Computed values

pristine TiN(100), surface Ti atom (bonded to 5 N, and to Cl of the adsorbate; level with the adsorbate-free surface's top heavy atom; one of 4 alike) beside intact adsorbed SnCl4, coverage 0.86 per nm² by r2SCAN ΔSCF on r2SCAN+rVV10 geometries (remark: its lab check passed, but had no case like this) => EB(Ti 2p3/2) − EB(substrate Ti 2p3/2) 0.28 eV, initial-state component of the Ti 2p3/2 binding energy shift with respect to the substrate line 0.38 eV, final-state (screening) contribution to the Ti 2p3/2 binding energy shift from the substrate line -0.10 eV
Si(100)-(2×1), with one H on each dimer atom, reaction Si-H* + V(NMe2)4 → Si-V(NMe2)3* + HNMe2 (ligand exchange on a hydrogen-ended surface), 1.18 nm² cell by r2SCAN+rVV10 => bond distance of the new V-Si bond in the product state 2.55 Å
monoclinic AlCu [C2/m, no. 12], N interstitial complexed with a Cu-site vacancy (N_{i}–V_{Cu}), vacancy on the 2a Cu site, cell with β = 125° by LAK + defect scattering theory (remark: not checked against measurements) => direction-averaged residual resistivity per atomic percent in the dilute limit 26.4 μΩ cm per at.%
(0001) face of ruthenium with 25% of its hcp hollows filled by oxygen in a 2×2 superstructure, C atom (bonded to 3 C and Hf; one of 2 alike) of intact adsorbed Hf(MeCp)2Me(OMe), coverage 0.57 per nm² by r2SCAN ΔSCF on r2SCAN+rVV10 geometries (remark: not checked against measurements; at best metastable, as a reacted form is lower) => core-level C 1s binding-energy shift (relative to C bonded to 3 C and Hf in gaseous Hf(MeCp)2Me(OMe), after adding the adsorbate-free surface's work function) -0.12 eV, initial-state part of the C 1s shift (relative to C bonded to 3 C and Hf in gaseous Hf(MeCp)2Me(OMe), after adding the adsorbate-free surface's work function) 1.51 eV, final-state (screening) part of the C 1s shift (relative to C bonded to 3 C and Hf in gaseous Hf(MeCp)2Me(OMe), after adding the adsorbate-free surface's work function) -1.63 eV
GaP, Mg substitutional on Ga complexed with a P-site vacancy (Mg_{Ga}–V_{P}), charge -2, atom: P with 3 Ga at 2.32 to 2.34 Å and 1 Mg at 2.52 Å, 2.5 Å from the defect by r²SCAN => ground-state q_Bader(P) -1.02 e, Δq_Bader(P) relative to the pristine bulk -0.22 e
SiH2CH3 adsorbed on Si-terminated tetragonal WSi2(112) precovered with 6.4 Br per nm², 1.24 nm² cell by rev-vdW-DF2 (remark: the surface itself rearranges; the layer has a lower arrangement that the search missed) => adsorbate net charge from Bader charge analysis -0.22 e, work function shift upon adsorption -0.23 eV, harmonic ν_max of the adsorbate 3061 cm⁻¹
dissociation of adsorbed AlCl3 into adsorbed AlCl2 and Cl on Al/Rh-terminated RhAl(110) with 11.9 preadsorbed F atoms per nm², 1.01 nm² cell by RPBE//rev-vdW-DF2 (remark: the surface itself rearranges; the layer rearranges into a lower form than its reference; an adsorbed state may be short-lived; it may split as it lands; counts from the reactant's rearranged layer; may include a further rebuilding of the surface; the reactant is unbound in this method, so this means little) => activation energy from the adsorbed reactant 0.07 eV
ordered Hf0.5Zr0.5O2 [Pc, no. 7], Sr substitutional on Hf complexed with an O-site vacancy (Sr_{Hf}–V_{O}), an ordered alloy, in its lowest form at each charge by r²SCAN (remark: not checked against measurements) => (0/-1) acceptor level above the valence band 3.41 eV, pressure coefficient of the energy separation from the VBM up to the (0/-1) level 3 meV/GPa, pressure coefficient of the energy separation from the (0/-1) level up to the CBM 10 meV/GPa
hexagonal La2O3 [P-3m1], Al on La's site next to interstitial H, charge +1, C1 but nearly Cs symmetry, local vibrational mode: the highest of 7, mainly a stretch of O-H by r²SCAN => harmonic frequency 3580 cm⁻¹, wavenumber ν̃ in the harmonic approximation for ²H on the defect's H site 2605 cm⁻¹, harmonic LVM frequency with one ¹⁶O located 0.97 Å from the defect H replaced by ¹⁸O 3569 cm⁻¹
the aqueous cleavage of the Zr-O bond of Zr(OH)3-OZr(OH)3 (a cluster model of ZrO2) by HF2⁻, 1 further explicit water, etchant at 1 mol/L, a path on which the metal first binds the new group by ωB97M-V/SMD//B3LYP-D4 (remark: this method missed its lab check; the metal has fewer neighbors than in many solids, so may react far more easily than its film; the metal may hold too few waters; with so few waters the barrier may be far off; ωB97M-V's barriers on metals are below measured ones; forms with a further bridge, which can be much lower, were left out) => contribution of the gas-phase electronic energy to Δ‡G at T = 25 °C 37.5 kJ mol⁻¹, continuum solvation correction ΔΔG_solv to the free-energy barrier at 25 °C 27.1 kJ mol⁻¹, ΔZPE term of the free-energy barrier ΔG‡ at 25 °C -10.5 kJ mol⁻¹, thermal enthalpy part of the Gibbs energy barrier at 25 °C -3.3 kJ mol⁻¹, −TΔS‡ at 25 °C 8.8 kJ mol⁻¹
α-cristobalite SiO2(101) with single silanols (one OH per surface Si) at 4.9 per nm², reaction O-Co(C5H5)* + HCOOH → O-Co(O2CH)* + CpH (co-reactant's ligand exchange; following O-H* + CoCp2 → O-Co(C5H5)* + CpH; the grafted Co is bonded to one O and one OH of the surface), 1.63 nm² cell by RPBE//r2SCAN+rVV10 (remark: r2SCAN+rVV10 missed its lab check on barriers; a lower path may exist; a spin crossing wasn't calculated; the reference surface isn't in its lowest form) => backward barrier from the adsorbed products 0.21 eV
reaction Co(acac)3* + H* → Co(acac)2* + Hacac* on Al/Co-terminated CoAl(110), Hacac: acetylacetone (enol), acac: acetylacetonate by harmonic transition-state theory on optB88-vdW//rev-vdW-DF2 (remark: the same calculation in rev-vdW-DF2 missed its lab check on barriers; the program warned about an electronic state; DFT didn't follow the whole path) => common logarithm of the rate constant of the back reaction in s⁻¹ per site, at 300 °C and unit coverages -4.5
AlN(0001)-(2×2) with N_ad atoms on an otherwise H-covered surface, reaction SiH3* + H* → SiH4(g) (recombinative desorption) at an adatom and the nearest rest atom (N-SiH3 and Al-H), 1.00 nm² cell by RPBE//r2SCAN+rVV10 (remark: r2SCAN+rVV10 missed its lab check on barriers) => Ea 2.76 eV, backward barrier from the adsorbed products 0.02 eV, ΔE‡_overall, largest rise from any state to a subsequent one, desorption step included 2.78 eV
MgF2(110) surface, ligand transfer F* + BCl3 → Cl* + BFCl2, which hands Cl to a top Mg atom (originally bonded to 5 F; already with 1 Cl in place of as many F), 1.58 nm² cell by HSE06-D3(BJ)//r2SCAN+rVV10 (remark: r2SCAN+rVV10 missed its lab check on barriers; a lower path may exist; the product has a lower form) => max_(i<j) (Ej − Ei) along the reaction path, including desorption 1.48 eV
hydroxylated monoclinic HfO2(-111), with 2.3 terminal OH and 2.3 bridging OH per nm², band of the symmetric Hf-O stretch of OH bonded to two Hf (mixed with the bend of OH bonded to two Hf; Hf-O stretch of OH bonded to two Hf; 2 modes per cell) at the reacting site before the step O-H* + O-HfCl3* → (O)2HfCl2* + HCl (earlier: HfCl4 binds at O-H and loses Cl as HCl), 1.3 nm² cell by GGA-PBEsol (remark: not checked against measurements; less sure, as it couples to atoms that were held) => integrated IR absorption intensity per cell, polarised along the surface normal 31 km/mol
gas-phase dissociative ionization of W(CO)4(thf) forming THF⁺ and neutral W(CO)4 plus 2 e⁻, thf: tetrahydrofuran by B2GP-PLYP-D3(BJ)//ωB97X-D3(BJ) (remark: not checked against measurements) => 0 K thermochemical threshold energy 11.05 eV
the reaction Ru(C6H6)(chd)(g) + Al(C2H5)3(g) → RuAl(s) + 2 C6H6(g) + 3 C2H4(g) + 5/2 H2(g), chd: 1,3-cyclohexadiene by ωB97M(2) with measured sublimation enthalpies and rev-vdW-DF2's formation energy of the solid (remark: the same calculation in ωB97M-V missed its lab check) => ΔH_rxn(298 K) 0.78 eV
clean Cu(111), surface Cu atom (bonded to H and 9 Cu, and to Si of the adsorbate; 0.1 Å above the adsorbate-free surface's top heavy atom) beside the adsorbed product of the step SiH2Cl* → SiH2* + Cl* (earlier: SiH2Cl2 dissociates at its bond to Cl), coverage 1.14 per nm² by r2SCAN ΔSCF on r2SCAN+rVV10 geometries (remark: its lab check passed, but had no case like this; the product may have lower forms) => Cu 2p3/2 BE (vs. EF, one-point calibration to experiment) 933.03 eV, EB(Cu 2p3/2) − EB(substrate Cu 2p3/2) 0.22 eV, initial-state component of the Cu 2p3/2 binding energy shift with respect to the substrate line 0.25 eV, final-state (screening) contribution to the Cu 2p3/2 binding energy shift from the substrate line -0.03 eV
cubic Ir [Fm-3m, no. 225], atomic Cl adsorbate on the (111)-oriented surface, unreconstructed, with the B step (close-packed, with a triangular microfacet), on the vicinal (332) surface with terraces 12.5 Å wide, one Cl per 8.1 Å of step, with Cl at the step, bonded to 2 Ir of the step's edge by GGA-PBEsol (remark: not checked against measurements) => ΔE vs. lowest-energy terrace site -0.58 eV
SiHCl3* → SiHCl2* + Cl* on Si-terminated NbSi2(10-12) with 13.7 Si/nm² preadsorbed, 1.53 nm² cell by optB88-vdW//rev-vdW-DF2 (remark: the same calculation in rev-vdW-DF2 missed its lab check on clean surfaces' barriers; the surface itself rearranges; the layer has a lower arrangement that the search missed) => reverse activation barrier from the separately adsorbed products 1.99 eV
gas-phase reaction MoO2(acac)2 + C6H5OH → MoO(OC6H5)(acac)2(OH), second reactant: a molecular model of a phenolic hydroxyl; surface modeled: an oxidised carbon mask, or a resist; acac: acetylacetonate by ωB97X-D3(BJ) (ωB97X-V for some structures) => reaction entropy ΔSr (298 K, 1 bar) -191.1 J/(mol K), ΔZPE_rxn -0.6 kJ mol⁻¹
reaction Ti(CH3)Cl3* → Ti(CH3)Cl2* + Cl* on Al-terminated γ-TiAl(110) precovered with 8.8 Cl per nm², 1.37 nm² cell by harmonic transition-state theory on optB88-vdW//rev-vdW-DF2 (remark: the same calculation in rev-vdW-DF2 missed its lab check on clean surfaces' barriers; the surface itself rearranges; the layer rearranges into a lower form than its reference; an adsorbed state may be short-lived; counts from the reactant's rearranged layer; the top may be too high, as its layer is in a higher form than the reactant's; the search may have missed a lower arrangement of the layer; may include a further rebuilding of the surface; the layer is metastable; only an estimate, as no saddle converged; may be too fast, as any rise to the separated fragments isn't counted) => log10(k1/s⁻¹), forward step, T = 200 °C -22.3, log10(k1/s⁻¹), forward step, T = 300 °C -16.7, log10(k1/s⁻¹), forward step, T = 400 °C -12.7
gaseous SiH3(tBu), name: (tert-butyl)silane by G0W0@ωB97X-D3(BJ)//ωB97X-D3(BJ) => BE of occupied level 1 (levels counted from the highest, degeneracies grouped) 10.3 eV, BE of occupied level 2 (levels counted from the highest, degeneracies grouped) 11.9 eV, BE of occupied level 3 (levels counted from the highest, degeneracies grouped) 12.3 eV, BE of occupied level 4 (levels counted from the highest, degeneracies grouped) 13.3 eV, BE of occupied level 5 (levels counted from the highest, degeneracies grouped) 14.0 eV, BE of occupied level 6 (levels counted from the highest, degeneracies grouped) 15.3 eV
amorphous oxide of Ga and Zn in the atomic ratio 1:1, Zn atom (bonded to 4 O; 3.76 Å from the defect) at interstitial H (charge -1; as H on metal; nearest metals Zn at 1.6 Å, Zn at 2.0 Å, Zn at 3.2 Å, Ga at 3.2 Å and Zn at 3.5 Å) by LAK on r2SCAN geometries (remark: such values missed their lab check; a learned potential made the glass; usually not the lowest form at this charge) => zinc-67 quadrupolar coupling C_Q 20.9 MHz